Compound & Symmetry & Case & Theory & Remark & Result \\
\hline
hexagonal AlN & P6$_{3}$mc & interstitial Li at the I1 stacking fault on (0001), defect charge of +1 & PBEsol on r2SCAN geometries & not checked against measurements & minimum segregation energy over sites in the planar fault, for the side of the polar fault on which the defect has the lower energy, negative if bound to the fault -0.203 eV \\
hexagonal Ru & P6$_{3}$/mmc & Ir on Ru's site at the top of the slip by 1/3[1-100] on (0001) & r2SCAN & not checked against measurements; the reference site may not be converged & E$_{seg}$ at the site nearest the fault plane, negative for binding -0.073 eV; Δγ per 1% of sites (dilute random solution estimate) -2.1 mJ/m² \\
cubic Pt & Fm-3m & Li on Pt's site at the top of the slip by 1/6[11-2] on (111) & RPBE on r2SCAN geometries & not checked against measurements & E$_{seg}$ at the site nearest the fault plane, negative for binding 0.042 eV; segregation energy at the lowest-energy site near the fault (negative = bound) -0.042 eV \\
C in place of one Ti atom in the top plane of the Ti(0001) surface & - & C relaxes off the site & r2SCAN+rVV10 on rescaled rev-vdW-DF2 geometries & the same calculation in rev-vdW-DF2 missed its lab check on pure metals; magnetic, but relaxed without spin; a whole plane shifted sideways, so it may depend on the slab's size; reference state: metastable, as a structure with a displaced host atom lies over 1 eV lower & segregation energy relative to the equivalent site 4.5 Å below the surface (negative if this site is favored) -1.53 eV \\
InP & F-43m & Tl on In's site at the intrinsic stacking fault on (111), charge 0 & PBEsol on rescaled r2SCAN geometries (VASP) & not checked against measurements & E$_{seg}$ at the site nearest the fault plane, negative for binding 0.010 eV; segregation energy at the lowest-energy site near the fault (negative = bound) 0.001 eV \\
Mo & Im-3m & Zn on Mo's site at the coherent twin boundary on (112) & PBEsol on r2SCAN geometries & not checked against measurements & E$_{seg}$ at the site nearest the fault plane, negative for binding 0.023 eV; segregation energy at the lowest-energy site near the fault (negative = bound) -0.170 eV \\
cubic AlIr & Pm-3m & Ru on Ir's site at the antiphase boundary on (110), 1/2[1-11] shift, after a sideways translation away from the ideal geometry & PBEsol on r2SCAN geometries & not checked against measurements & E$_{seg}$ at the site nearest the fault plane, negative for binding 0.754 eV; segregation energy at the lowest-energy site near the fault (negative = bound) 0.227 eV \\
cubic GaP & F-43m & Sn on Ga's site at the intrinsic stacking fault on (111), defect charge of +1 & r2SCAN (VASP) & not checked against measurements; uncertain by about 0.005 eV from the potential step across the fault & dopant segregation energy at the site closest to the fault plane, taken from the side of the polar fault with the lower dopant energy, negative values meaning segregation is favored -0.035 eV \\
cubic GaSb & F-43m & B on Ga's site at the coherent twin boundary on (111), rotational twin, defect charge q = 0 & PBEsol on r2SCAN geometries & not checked against measurements & E$_{seg}$ at the site nearest the fault plane, negative for binding 0.030 eV; segregation energy at the lowest-energy site near the fault (negative = bound) -0.014 eV \\
cubic AlNi & Pm-3m & Si on Ni's site at the antiphase boundary on (112), R = 1/2[11-1] & PBEsol on r2SCAN geometries & not checked against measurements; may be too low, as whole planes slid & E$_{seg}$ at the site nearest the fault plane, negative for binding -1.200 eV \\
AlAs & F-43m & Zn on Al's site at the intrinsic stacking fault on (111), charge -1 & HSE06 on r2SCAN geometries & not checked against measurements & dopant segregation energy at the site closest to the fault plane, taken from the side of the polar fault with the lower dopant energy, negative values meaning segregation is favored 0.027 eV; dopant segregation energy at the most favorable site near the fault, taken from the side of the polar fault with the lower dopant energy, negative values meaning segregation is favored -0.002 eV \\
cubic AlRu & Pm-3m & Hf on Al's site at the top of the slip by [001] on (110) & RPBE on r2SCAN geometries & not checked against measurements; the reference site may not be converged; the straight path's top, though a path that relaxes sideways is lower & E$_{seg}$ at the site nearest the fault plane, negative for binding 0.278 eV; segregation energy at the lowest-energy site near the fault (negative = bound) -0.003 eV \\
B_Sc defect in the topmost plane of the Sc-terminated (010) surface of ScSi & - & axes c < a < b, B relaxes off the site & RPBE on rescaled rev-vdW-DF2 geometries & the same calculation in rev-vdW-DF2 missed its lab check on pure metals; reference state: run without spin, though it may be magnetic & segregation energy relative to the equivalent site 4.8 Å below the surface (negative if this site is favored) -0.74 eV \\
cubic Ir & Fm-3m & Ti on Ir's site at the top of the slip by 1/6[11-2] on (111) & PBEsol on r2SCAN geometries & not checked against measurements & E$_{seg}$ at the site nearest the fault plane, negative for binding 0.008 eV; segregation energy at the lowest-energy site near the fault (negative = bound) -0.153 eV \\
cubic AsIn & F-43m & Si on As's site at the antiphase boundary on (110), with an in-plane translation away from the ideal structure, q = -1 & PBEsol on r2SCAN geometries & not checked against measurements & E$_{seg}$ at the site nearest the fault plane, negative for binding -0.416 eV \\
cubic AlRh & Pm-3m & Mo on Al's site at the antiphase boundary on (110), 1/2[1-11] shift, after a sideways translation away from the ideal geometry & PBEsol on r2SCAN geometries & not checked against measurements; the guest's magnetic state differs between sites & E$_{seg}$ at the site nearest the fault plane, negative for binding -1.184 eV \\